{"compound": "α-quartz silica", "system": "vacancy–vacancy defect pair (V_O–V_Si), spin-polarized, total moment 0 μB at charge state +2 and 1 μB at charge state +1, not the lowest-energy structure but a metastable one at charge state +2", "method": "HSE06 hybrid DFT", "remark": "a lower electronic state was found; it has rearranged away from the named sites; one charge is never the lowest (negative U); an unsure charge correction; one vibration describes it poorly; from an extrapolated curve; such values missed their lab check", "Huang Rhys factor (charge +2, from the geometry of charge +1)": 83}
{"compound": "monoclinic hafnium oxide", "system": "osmium-for-hafnium substitution, net magnetization 0 μB (q = -2), 1 μB (q = -3)", "method": "r2SCAN meta-GGA", "remark": "a lower electronic state was found; one charge is never the lowest (negative U); one vibration describes it poorly; such values missed their lab check", "Huang Rhys factor (charge -2, from the geometry of charge -3)": 88, "effective phonon energy (charge -2, along the -2/-3 configuration coordinate) [meV]": 21, "effective phonon energy (charge -3, along the -2/-3 configuration coordinate) [meV]": 21}
{"compound": "diamond cubic silicon", "space_group": "Fd-3m", "system": "sulfur–chlorine defect pair (S_Si–Cl_i), net magnetization 0 μB (q = +1), 1 μB (q = 0)", "method": "HISS", "remark": "it has rearranged away from the named sites; one vibration describes it poorly; from an extrapolated curve; such values missed their lab check", "Huang Rhys factor (charge 0, from the geometry of charge +1)": 26}